When ZnRb3B5O10 (P21/c) is calculated with r2SCAN shifted to the HSE06 gap, the refractive index at 589 nm at 20° to the c axis is 1.54, the refractive index along the b axis at 589 nm is 1.56 and the principal refractive index at 589 nm (53° from a) is 1.57.

We ran HSE06 on Ag6IF12 (R-3) and found that its largest absolute integrated magnetization in any Ag atomic sphere is 0.11 μB.

When AgScSe2O8 (C2/m) is calculated with r2SCAN, the G is 20.1 GPa, the E-modulus is 51.1 GPa, the Poisson's ratio is 0.27, the crystallographic density Dx is 4.14 g/cm³, the K is 23.9 GPa and the universal elastic anisotropy index is 3.0.

We ran r2SCAN on MgY3N (Pm-3m) and found that its average volume per atom is 23 Å3/atom.

We ran r2SCAN on Fe4MgSc (F-43m) and found that its G is 59.8 GPa, its E-modulus is 151 GPa, its Poisson's ratio is 0.26, its crystallographic density Dx is 5.52 g/cm³, its K is 105 GPa and its universal elastic anisotropy index is 0.44.

We ran r2SCAN+rVV10 on Nb7S12 (C2/m) and found that its K0 is 66 GPa.

We ran r2SCAN on YLaB12 (P4/mmm) and found that its computed band gap is 0.0 eV.

When Pb2As3O6Br (P21/m) is calculated with r2SCAN with spin–orbit coupling, the r2SCAN-calculated gap including spin-orbit effects is 3.41 eV.

We ran r2SCAN on La4PdIn (C2/c) and found that its In quadrupolar coupling magnitude is 104 MHz and its highest In NQR frequency is 16.6 MHz.

We ran r2SCAN on NiFe3 (I4/mmm) and found that its principal component of the electric field gradient at the nickel site is 1.70 ×10²¹ V/m², its nickel electric field gradient (EFG) asymmetry parameter is 0.00, its Ni quadrupolar coupling magnitude is 6.66 MHz and its highest Ni NQR frequency is 3.33 MHz.

When La2Rh2Al3 (C2/m) is calculated with r2SCAN, the spectral width of the indefinite-permittivity range is 0.00 eV and the average interband contribution to Im(ε) in the 800–2500 nm range is 38.

We ran r2SCAN on Rb3Dy2TmO6 (C2/m) and found that its average volume per atom is 17 Å3/atom.

We ran r2SCAN+rVV10 on Bi4In6Ba (P-6m2) and found that its intraband plasma frequency is 2.16 eV, its √⟨v_F²⟩ is 4.01 ×10⁵ m/s, its resistivity–mean free path product (ρλ) is 45.4 ×10⁻¹⁶ Ω m², its lowest plasma frequency ωp is 2.15 eV, its highest plasma frequency ωp in any direction is 2.20 eV and its product of bulk resistivity and mean free path (ρ0λ) along the optimal axis is 43.6 ×10⁻¹⁶ Ω m².

When NbCs2SCl5 (I4mm) is calculated with r2SCAN+rVV10, the second-order elastic constant C11 is 30.3 GPa, the second-order elastic constant C12 is 7.2 GPa, the second-order elastic constant C13 is 11.8 GPa, the second-order elastic constant C33 is 22.6 GPa, the second-order elastic constant C44 is 9.8 GPa and the second-order elastic constant C66 is 5.3 GPa.

We ran r2SCAN on V2Ru3Pt3 (Pmmm) and found that its formation energy per atom is -0.4 eV per atom.

When Nd2TeO6 (P212121) is calculated with r2SCAN, the average Nd Bader charge is 2.28 e, the average Te Bader charge is 3.42 e and the average O Bader charge is -1.33 e.

We ran r2SCAN on BaYZn2 (P4/mmm) and found that its unscreened Drude ħω_p is 4.12 eV, its minimum principal-axis bare plasma energy ħω_p,min is 3.19 eV, its ħω of the lowest plasmon is 10.71 eV, its localized surface plasmon resonance quality factor −ε1/ε2 at 633 nm is 0.12, its percentage of solar radiation absorbed by an opaque slab is 43 % and its T_lum (film thickness 10 nm) is 29 %.

When BiSc3Te2 (Immm) is calculated with r2SCAN+rVV10, the formation energy per atom is -1.2 eV per atom.

When Li3InB2O6 (P21/c) is calculated with HSE06, the computed direct gap Eg^dir is 5.46 eV and the bandgap calculated with spin–orbit coupling (SOC) is 5.47 eV.

When Nb2V3Ge (P63/mmc) is calculated with r2SCAN, the imaginary dielectric function ε2 (interband only) at 3 eV is 17 and the imaginary dielectric function ε2 (interband only) at 5 eV is 12.

When BePbTl2Cl6 (R3) is calculated with r2SCAN+rVV10, the computed band gap is 4.1 eV.

When Al12FeV (Amm2) is calculated with r2SCAN, the average V Bader charge is -0.90 e, the average Fe Bader charge is -4.50 e and the average Al Bader charge is 0.45 e.

When C7H8Br2Pd (Pnma) is calculated with r2SCAN+rVV10, the computed direct gap Eg^dir is 2.19 eV.

We ran r2SCAN on AgSeF6 (Fm-3m) and found that its intraband plasma frequency is 2.68 eV, its √⟨v_F²⟩ is 5.62 ×10⁵ m/s and its resistivity–mean free path product (ρλ) is 38.4 ×10⁻¹⁶ Ω m².

We ran r2SCAN on Sr2CuTaO6 (C2/m) and found that its K is 93.8 GPa.

When Zn2AgMg8 (C2/m) is calculated with r2SCAN, the colour parameter L* is 93, the CIE 1976 a* coordinate is 0.00, the colour coordinate b* is -1 and the C* (CIELAB color) is 1.

We ran r2SCAN+rVV10 on SrCI (C2/m) and found that its C 2p PDOS per atom integrated over occupied states is 3.3, its I 5p PDOS per atom integrated over occupied states is 5.7 and its occupied I 5p band centre relative to the VBM is -0.91 eV.

We ran r2SCAN+rVV10 on LiAlS3O6Cl4 (Pnma) and found that its nearest-neighbour S–O distance is 1.44 angstrom, its nearest-neighbour Li–O distance is 2.02 angstrom and its nearest-neighbour Al–Cl distance is 2.14 angstrom.

We ran HSE06 on Na4CdP2 (R-3m) and found that its computed band gap is 1.5 eV.

We ran r2SCAN+rVV10 on Pb5RaS6 (C2/m) and found that its nearest-neighbour Pb–S distance is 2.86 angstrom and its nearest-neighbour Ra–S distance is 3.14 angstrom.

When Ti2NiRuSb2 (I-42d) is calculated with r2SCAN with spin–orbit coupling, the r2SCAN-calculated gap including spin-orbit effects is 0.47 eV.

When C7H8CuIN2O2 (P-1) is calculated with r2SCAN+rVV10, the electron density-of-states effective mass is 9.0 m₀, the conduction band effective density of states Nc at 300 K is 6.7e+20 per cm³, the energy offset of the second conduction band from the first is 0.00 eV, the hole effective mass is 9.4 m₀, the hole DOS effective mass is 6.8 m₀ and the effective DOS Nv (T = 300 K) is 4.5e+20 per cm³.